{"compound": "monoclinic HfO2", "system": "Si substituting for Hf next to W substituting for Hf (Si(Hf)–W(Hf)), net spin 1 μB at charge -1 and 2 μB at charge -2, in a metastable form at charge -2", "method": "r²SCAN", "remark": "may be a broken-symmetry spin state; such energies were too low in their lab check", "vertical photoionization energy for electron emission from charge state -2 [eV]": 1.26}
{"compound": "β-Ga2O3", "space_group": "C2/m", "system": "Ca on Ga's site next to a vacancy of Ga, on the Ga site with 4 O neighbours at a mean 1.84 Å and the Ga site with 6 O neighbours at a mean 2.00 Å, net spin 1 μB at charge -1 and 0 μB at charge -2", "method": "r²SCAN", "remark": "one charge is never the lowest (negative U); such energies were too low in their lab check", "vertical photoionization energy for electron emission from charge state -2 [eV]": 2.49}